{"formula": "thallium selenoiodide (Tl6SeI4)", "sg": "P4/mnc", "xc": "r2SCAN+rVV10", "gap slope with pressure [meV/GPa]": -180, "theoretical gap slope with log volume [eV]": 2.92, "theoretical least direct gap slope with log volume [eV]": 2.92, "hydrostatic bulk modulus [GPa]": 16.2}